Computed values

| Compound | Space group | System | Theory | Remark | Energy change ΔE on forming the pair from isolated defects [eV] |
|---|---|---|---|---|---|
| Br1 Nb2 Pt2 S7 | No. 8 | near pair | TPSS | doubtful: it includes the strain energy of another functional's geometry | 0.961 |
| ordered In₁.₅Ga₄.₅Al₆GeAs₁₁ | No. 8 | far configuration | HSE06 | doubtful: it includes the strain energy of another functional's geometry | -0.549 |
| Ni2 Pd2 Sc1 Y11 | No. 1 | middle pair | r²SCAN | - | -0.087 |
| Bi12 Cl2 S19 Sn3 | No. 8 | middle pair | LAK | doubtful: it includes the strain energy of another functional's geometry | 0.432 |
| Ge3 Hf1 N3 Sc8 | No. 1 | near pair | r²SCAN | doubtful: the reference from which the result counts may be unsound | 0.249 |
| Mg25Sn2Te27 | R3m | far pair | r²SCAN | - | -0.058 |
| Ir8SiO15 | P1 | far pair | SG4 | doubtful: it includes the strain energy of another functional's geometry | -0.458 |
| Cu1 S6 Se1 Sn1 Y3 | No. 1 | near pair | r²SCAN | - | -0.148 |
| Ir7 Sb1 Si10 | No. 1 | far configuration | HSE06 | doubtful: it includes the strain energy of another functional's geometry | -0.513 |
| Al7 Ge1 Ti4 | No. 5 | far configuration | HSE06 | doubtful: it includes the strain energy of another functional's geometry | 0.094 |
| Ir4SnP11 | P1 | middle pair | r²SCAN | doubtful | -0.288 |
| Al1 Co7 Si8 | No. 1 | far configuration | r2SCAN+rVV10 | doubtful: it includes the strain energy of another functional's geometry | 0.361 |
| Cu2 Ga2 In1 Mg7 | No. 24 | far configuration | PET-OMat-S (machine-learned potential) | doubtful: the cell, or its vacuum, may be too small for this result | 0.007 |
| Ca3 I16 Mn6 S2 | No. 12 | near pair | BEEF-vdW | doubtful: it includes the strain energy of another functional's geometry | -0.684 |
| Al2 Cd1 In5 Sb8 | No. 81 | middle pair | r²SCAN | doubtful | 0.117 |
| Te3Se8IO3 | P1 | far pair | r²SCAN | doubtful: it includes the strain energy of another functional's geometry | -0.044 |
| Zr9Si15Ge2C22 | P3 | close pair | r²SCAN | doubtful: the cells may differ in a second way, such as a distortion that only some of them made, so their differences needn't come from the stated change | 1.198 |
| Mn3Ir2Pt10Ga | Pmm2 | far pair | MACE-MPA-0 (machine-learned potential) | - | 0.044 |
| Pb4Sn4Se2SbTe5 | Cm | far pair | CHGNet 0.3.0 (machine-learned potential) | - | 0.127 |
| Rh6 S5 Sb1 Sn6 | No. 1 | near pair | r2SCAN+rVV10 | - | -0.281 |
| ordered W₂SnTe₀.₅S₃.₅Se₂ | No. 1 | near pair | HSE06 | doubtful: it includes the strain energy of another functional's geometry | 0.326 |
| Mo1 S3 Te9 W5 | No. 8 | far configuration | rVV10 | - | -0.001 |
| Ir11 Pd1 Ta4 | No. 123 | middle pair | HSE06 | doubtful: it includes the strain energy of another functional's geometry | 0.098 |
| La3NiInSbS6 | P1 | far pair | SOGGA | doubtful: it includes the strain energy of another functional's geometry | -2.645 |